r²SCAN+rVV10 + harmonic transition-state theory on rescaled r²SCAN geometries and vibrations predicts that interstitial I diffusion in TiAlN2 (I41/amd, tetragonal) (I on the N site with that N atom displaced, fastest direction, in the (001) plane, 1 bar each of HI and H2, dilute limit, no compound formation) (remark: not checked against measurements; the small cell strains the interstitial, raising its energy; the small cell strains the saddle, raising its energy; one saddle of the network is mostly a move of host atoms, with an assumed prefactor; a lower path may have been missed; reaching this path from the most stable site may cost more) has a log₁₀[Φ/(atoms m⁻¹ s⁻¹)] at 100 °C of -235.5, a log₁₀[Φ/(atoms m⁻¹ s⁻¹)] at 400 °C of -123.4 and a log₁₀[Φ/(atoms m⁻¹ s⁻¹)] at 800 °C of -71.3. r²SCAN+rVV10 + harmonic transition-state theory on rescaled r²SCAN geometries and vibrations predicts that interstitial B diffusion in Nb4N3 (I4/mmm, tetragonal) (B pushing N off its site, fastest direction lying in (001), partial pressures of B2H6 and H2 both 1 bar, treated as dilute with compound formation neglected) (remark: not checked against measurements; a lower path may have been missed; beyond the dilute limit, so only a formal value) has a log₁₀[Φ/(atoms m⁻¹ s⁻¹)] at 100 °C of -20.4, a log₁₀[Φ/(atoms m⁻¹ s⁻¹)] at 400 °C of 1.1 and a log₁₀[Φ/(atoms m⁻¹ s⁻¹)] at 800 °C of 11.3. r²SCAN + harmonic transition-state theory on rescaled RPBE geometries and vibrations predicts that B migration by the interstitial mechanism in Ni (Fm-3m) (ferromagnetic, under 1 bar each of B2H6 and H2, as if the solution stayed dilute and no compound formed) (remark: the same calculation in RPBE missed its lab check on diffusivities; this functional tends to overestimate metals' moments; beyond the dilute limit, so only a formal value) has a log₁₀[Φ/(atoms m⁻¹ s⁻¹)] at 100 °C of 1.5, a log₁₀[Φ/(atoms m⁻¹ s⁻¹)] at 400 °C of 13.5 and a log₁₀[Φ/(atoms m⁻¹ s⁻¹)] at 800 °C of 19.2. r²SCAN+rVV10 + harmonic transition-state theory on rescaled r²SCAN geometries and vibrations gives Cl migration by the interstitial mechanism in VN (P-6m2) (at rest Cl takes a site of N and pushes that atom out, in the fastest direction, along [001], under 1 bar each of HCl and H2, as if the solution stayed dilute and no compound formed) (remark: not checked against measurements; the lowest interstitial has a host atom off its site, which may take a high barrier to reach; in the undisturbed crystal it would dissolve less, bind to vacancies much more strongly and perhaps move faster; the small cell strains the interstitial, raising its energy; the small cell strains the saddle, raising its energy; one saddle of the network is mostly a move of host atoms, with an assumed prefactor; a lower path may have been missed) a log₁₀[Φ/(atoms m⁻¹ s⁻¹)] at 100 °C of -181.8, a log₁₀[Φ/(atoms m⁻¹ s⁻¹)] at 400 °C of -93.1 and a log₁₀[Φ/(atoms m⁻¹ s⁻¹)] at 800 °C of -51.8. r²SCAN + harmonic transition-state theory gives S migration by the interstitial mechanism in Mo2C (Pbcn) (at rest S takes a site of C and pushes that atom out, in the fastest direction, along [001], under 1 bar of S2, as if the solution stayed dilute and no compound formed) (remark: not checked against measurements; the lowest interstitial has a host atom off its site, which may take a high barrier to reach; in the undisturbed crystal it would dissolve less, bind to vacancies more strongly and perhaps move faster; one saddle of the network is mostly a move of host atoms, with an assumed prefactor; reaching this path from the most stable site may cost more) a log₁₀[Φ/(atoms m⁻¹ s⁻¹)] at 100 °C of -31.3, a log₁₀[Φ/(atoms m⁻¹ s⁻¹)] at 400 °C of -9.8 and a log₁₀[Φ/(atoms m⁻¹ s⁻¹)] at 800 °C of 0.3. r²SCAN+rVV10 + harmonic transition-state theory on rescaled r²SCAN geometries and vibrations predicts that interstitial Cl diffusion in NbB2 (P6/mmm, hexagonal) (along [001], the fastest diffusion direction, p(HCl) = p(H2) = 1 bar, assuming a dilute solution and no compound formation) (remark: not checked against measurements; the real crystal is probably full of vacancies, unlike this ideal one; the small cell strains the interstitial, raising its energy; the small cell strains the saddle, raising its energy) has a log₁₀[Φ/(atoms m⁻¹ s⁻¹)] at 100 °C of -157.3, a log₁₀[Φ/(atoms m⁻¹ s⁻¹)] at 400 °C of -79.6 and a log₁₀[Φ/(atoms m⁻¹ s⁻¹)] at 800 °C of -43.5. r²SCAN+rVV10 + harmonic transition-state theory on rescaled r²SCAN geometries and vibrations predicts that C migration by the interstitial mechanism in Ti2AlN (P63/mmc) (at rest C takes a site of N and pushes that atom out, in the fastest direction, within the (001) plane, under 1 bar each of CH4 and H2, as if the solution stayed dilute and no compound formed) (remark: not checked against measurements; the lowest interstitial has a host atom off its site, which may take a high barrier to reach; in the undisturbed crystal it would dissolve less, bind to vacancies more strongly and perhaps move faster; reaching this path from the most stable site may cost more; beyond the dilute limit, so only a formal value) has a log₁₀[Φ/(atoms m⁻¹ s⁻¹)] at 800 °C of 13.6. r²SCAN+rVV10 + harmonic transition-state theory on rescaled r²SCAN geometries and vibrations predicts that interstitial Ar diffusion in TaN (P-62m, hexagonal) (Ar pushing N off its site, highest-D direction [001], at 1 bar Ar, treated as dilute with compound formation neglected) (remark: not checked against measurements; the small cell strains the interstitial, raising its energy; the small cell strains the saddle, raising its energy; one saddle of the network is mostly a move of host atoms, with an assumed prefactor; a lower path may have been missed) has a log₁₀[Φ/(atoms m⁻¹ s⁻¹)] at 100 °C of -208.1, a log₁₀[Φ/(atoms m⁻¹ s⁻¹)] at 400 °C of -108.4 and a log₁₀[Φ/(atoms m⁻¹ s⁻¹)] at 800 °C of -62.1. r²SCAN + harmonic transition-state theory predicts that S migration by the interstitial mechanism in MoN (Pnma) (at rest S takes a site of N and pushes that atom out, in the fastest direction, along [010], under 1 bar of S2, as if the solution stayed dilute and no compound formed) (remark: not checked against measurements; the defect's cell may have distorted, which slightly raises its energy; the small cell strains the interstitial, raising its energy; the barrier along one axis is at rougher settings; a lower path may have been missed) has a log₁₀[Φ/(atoms m⁻¹ s⁻¹)] at 100 °C of -91.5, a log₁₀[Φ/(atoms m⁻¹ s⁻¹)] at 400 °C of -43.2 and a log₁₀[Φ/(atoms m⁻¹ s⁻¹)] at 800 °C of -20.7. r²SCAN + harmonic transition-state theory gives interstitial I diffusion in Ni3Al (Pm-3m, cubic) (I on the Al sublattice in equilibrium, displaced Al ejected, ambient 1 bar HI plus 1 bar H2, dilute-limit, compound formation neglected) (remark: not checked against measurements; run without spin, though r2SCAN would give the crystal moments; the lowest interstitial has a host atom off its site, which may take a high barrier to reach; in the undisturbed crystal it would dissolve less, bind to vacancies much more strongly and perhaps move faster; the small cell strains the interstitial, raising its energy; the small cell strains the saddle, raising its energy; one saddle of the network is mostly a move of host atoms, with an assumed prefactor; reaching this path from the most stable site may cost more) a log₁₀[Φ/(atoms m⁻¹ s⁻¹)] at 100 °C of -90.6, a log₁₀[Φ/(atoms m⁻¹ s⁻¹)] at 400 °C of -42.7 and a log₁₀[Φ/(atoms m⁻¹ s⁻¹)] at 800 °C of -20.5. RPBE + harmonic transition-state theory on rescaled r²SCAN geometries and vibrations predicts that interstitial I diffusion in RhSi (Pnma, orthorhombic) (kick-out configuration with I in place of Si at the energy minimum, transport along the fastest axis [010], 1 bar I2 atmosphere, hypothetical dilute solution with no compound forming) (remark: not checked against measurements; the lowest interstitial has a host atom off its site, which may take a high barrier to reach; the small cell strains the interstitial, raising its energy; the small cell strains the saddle, raising its energy; one saddle of the network is mostly a move of host atoms, with an assumed prefactor; a lower path may have been missed) has a log₁₀[Φ/(atoms m⁻¹ s⁻¹)] at 100 °C of -98.8, a log₁₀[Φ/(atoms m⁻¹ s⁻¹)] at 400 °C of -47.1 and a log₁₀[Φ/(atoms m⁻¹ s⁻¹)] at 800 °C of -23.0. PBEsol + harmonic transition-state theory on rescaled r²SCAN geometries and vibrations gives interstitial O diffusion in V2AlC (P63/mmc, hexagonal) (1 bar O2 atmosphere, fastest transport direction, lying in the (001) plane, ideal dilute solution assumed, compound formation excluded) (remark: not checked against measurements; one saddle of the network is mostly a move of host atoms, with an assumed prefactor; beyond the dilute limit, so only a formal value) a log₁₀[Φ/(atoms m⁻¹ s⁻¹)] at 100 °C of 33.7, a log₁₀[Φ/(atoms m⁻¹ s⁻¹)] at 400 °C of 26.5 and a log₁₀[Φ/(atoms m⁻¹ s⁻¹)] at 800 °C of 23.2. r²SCAN+rVV10 + harmonic transition-state theory on rescaled r²SCAN geometries and vibrations gives interstitial Br diffusion in TiAl (P4/mmm, tetragonal) (along [001], the fastest diffusion direction, p(HBr) = p(H2) = 1 bar, assuming a dilute solution and no compound formation) (remark: not checked against measurements; run without spin, though r2SCAN would give the crystal moments) a log₁₀[Φ/(atoms m⁻¹ s⁻¹)] at 100 °C of -64.3, a log₁₀[Φ/(atoms m⁻¹ s⁻¹)] at 400 °C of -27.9 and a log₁₀[Φ/(atoms m⁻¹ s⁻¹)] at 800 °C of -10.9. PBEsol + harmonic transition-state theory on rescaled r²SCAN geometries and vibrations predicts that interstitial F diffusion in RuTi (Pm-3m, cubic) (p(HF) = p(H2) = 1 bar, assuming a dilute solution and no compound formation) (remark: not checked against measurements) has a log₁₀[Φ/(atoms m⁻¹ s⁻¹)] at 100 °C of -40.2, a log₁₀[Φ/(atoms m⁻¹ s⁻¹)] at 400 °C of -14.5 and a log₁₀[Φ/(atoms m⁻¹ s⁻¹)] at 800 °C of -2.5. r²SCAN+rVV10 + harmonic transition-state theory on rescaled r²SCAN geometries and vibrations gives interstitial Br diffusion in Al3Sc (Pm-3m, cubic) (ground state Br on an Al site with the Al atom pushed out, 1 bar Br2, dilute limit, no compound formation) (remark: not checked against measurements; the small cell strains the saddle, raising its energy) a log₁₀[Φ/(atoms m⁻¹ s⁻¹)] at 100 °C of -58.7, a log₁₀[Φ/(atoms m⁻¹ s⁻¹)] at 400 °C of -24.8 and a log₁₀[Φ/(atoms m⁻¹ s⁻¹)] at 800 °C of -9.0. RPBE + harmonic transition-state theory on rescaled r²SCAN geometries and vibrations predicts that interstitial O diffusion in VC (Fm-3m, cubic) (ground state O on a C site with the C atom pushed out, 1 bar O2, dilute limit, no compound formation) (remark: not checked against measurements; run without spin, though r2SCAN would give the crystal moments; a lower path may have been missed) has a log₁₀[Φ/(atoms m⁻¹ s⁻¹)] at 100 °C of -37.1, a log₁₀[Φ/(atoms m⁻¹ s⁻¹)] at 400 °C of -12.3 and a log₁₀[Φ/(atoms m⁻¹ s⁻¹)] at 800 °C of -0.8. r²SCAN+rVV10 + harmonic transition-state theory on rescaled r²SCAN geometries and vibrations predicts that interstitial F diffusion in Re (P63/mmc, hexagonal) (direction of maximum diffusivity [001], in F2 at 1 bar, extrapolated from infinite dilution, compound phases not considered) (remark: not checked against measurements; reaching this path from the most stable site may cost more) has a log₁₀[Φ/(atoms m⁻¹ s⁻¹)] at 100 °C of -19.0, a log₁₀[Φ/(atoms m⁻¹ s⁻¹)] at 400 °C of -2.7 and a log₁₀[Φ/(atoms m⁻¹ s⁻¹)] at 800 °C of 4.9. r²SCAN+rVV10 + harmonic transition-state theory on rescaled r²SCAN geometries and vibrations predicts that interstitial Cl diffusion in IrSi (Pnma, orthorhombic) (along [010], the fastest diffusion direction, p(HCl) = p(H2) = 1 bar, assuming a dilute solution and no compound formation) (remark: not checked against measurements; the small cell strains the interstitial, raising its energy; the small cell strains the saddle, raising its energy) has a log₁₀[Φ/(atoms m⁻¹ s⁻¹)] at 100 °C of -74.6, a log₁₀[Φ/(atoms m⁻¹ s⁻¹)] at 400 °C of -33.9 and a log₁₀[Φ/(atoms m⁻¹ s⁻¹)] at 800 °C of -15.0. RPBE + harmonic transition-state theory on rescaled r²SCAN geometries and vibrations gives S migration by the interstitial mechanism in TaSi2 (P6222) (at rest S takes a site of Si and pushes that atom out, in the fastest direction, along [001], under 1 bar each of H2S and H2, as if the solution stayed dilute and no compound formed) (remark: not checked against measurements; one saddle of the network is mostly a move of host atoms, with an assumed prefactor; reaching this path from the most stable site may cost more) a log₁₀[Φ/(atoms m⁻¹ s⁻¹)] at 100 °C of -62.0, a log₁₀[Φ/(atoms m⁻¹ s⁻¹)] at 400 °C of -25.8 and a log₁₀[Φ/(atoms m⁻¹ s⁻¹)] at 800 °C of -8.9. r²SCAN + harmonic transition-state theory gives interstitial Br diffusion in Pd (Fm-3m, cubic) (p(HBr) = p(H2) = 1 bar, assuming a dilute solution and no compound formation) (remark: not checked against measurements; run without spin, though r2SCAN would give the crystal moments; the small cell strains the interstitial, raising its energy; the small cell strains the saddle, raising its energy; the barrier differs much at the rougher settings that chose the path) a log₁₀[Φ/(atoms m⁻¹ s⁻¹)] at 100 °C of -49.1, a log₁₀[Φ/(atoms m⁻¹ s⁻¹)] at 400 °C of -19.4 and a log₁₀[Φ/(atoms m⁻¹ s⁻¹)] at 800 °C of -5.6. r²SCAN + harmonic transition-state theory predicts that O migration by the interstitial mechanism in NbSi2 (P6222) (in the fastest direction, within the (001) plane, under 1 bar of O2, as if the solution stayed dilute and no compound formed) (remark: not checked against measurements; reaching this path from the most stable site may cost more) has a log₁₀[Φ/(atoms m⁻¹ s⁻¹)] at 800 °C of 16.5. PBEsol + harmonic transition-state theory on rescaled r²SCAN geometries and vibrations gives interstitial Cl diffusion in Ni3Si (Pm-3m, cubic) (p(HCl) = p(H2) = 1 bar, assuming a dilute solution and no compound formation) (remark: not checked against measurements; the small cell strains the interstitial, raising its energy; the small cell strains the saddle, raising its energy; reaching this path from the most stable site may cost more) a log₁₀[Φ/(atoms m⁻¹ s⁻¹)] at 100 °C of -81.1, a log₁₀[Φ/(atoms m⁻¹ s⁻¹)] at 400 °C of -37.3 and a log₁₀[Φ/(atoms m⁻¹ s⁻¹)] at 800 °C of -16.9. r²SCAN+rVV10 + harmonic transition-state theory on rescaled r²SCAN geometries and vibrations predicts that interstitial I diffusion in CoSi (P213, cubic) (I on the Si sublattice in equilibrium, displaced Si ejected, ambient 1 bar HI plus 1 bar H2, dilute-limit, compound formation neglected) (remark: not checked against measurements; the small cell strains the interstitial, raising its energy; the small cell strains the saddle, raising its energy; one saddle of the network is mostly a move of host atoms, with an assumed prefactor) has a log₁₀[Φ/(atoms m⁻¹ s⁻¹)] at 100 °C of -186.7, a log₁₀[Φ/(atoms m⁻¹ s⁻¹)] at 400 °C of -96.5 and a log₁₀[Φ/(atoms m⁻¹ s⁻¹)] at 800 °C of -54.7. r²SCAN+rVV10 + harmonic transition-state theory on rescaled r²SCAN geometries and vibrations predicts that interstitial B diffusion in Ta2C (P-3m1, trigonal) (along the fastest axis, parallel to the (001) plane, B2H6 and H2 partial pressures of 1 bar each, dilute-solution approximation, compound formation neglected) (remark: not checked against measurements; one saddle of the network is mostly a move of host atoms, with an assumed prefactor; a lower path may have been missed; beyond the dilute limit, so only a formal value) has a log₁₀[Φ/(atoms m⁻¹ s⁻¹)] at 100 °C of -24.8, a log₁₀[Φ/(atoms m⁻¹ s⁻¹)] at 400 °C of -1.3 and a log₁₀[Φ/(atoms m⁻¹ s⁻¹)] at 800 °C of 9.7.